crystal	symmetry	theory	result
Ba4FeRuO8	Cmmm	r2SCAN+U	square root of the per-axis mean-square displacement (MSD) of Ba at 0 K 0.035 Å; square root of the per-axis mean-square displacement (MSD) of Fe at 0 K 0.041 Å; square root of the per-axis mean-square displacement (MSD) of Ru at 0 K 0.030 Å; square root of the per-axis mean-square displacement (MSD) of O at 0 K 0.060 Å
CaSbAsO₆	P3̄1c, #163	r2SCAN	specific heat at constant volume at 298 K 0.480 J/g·K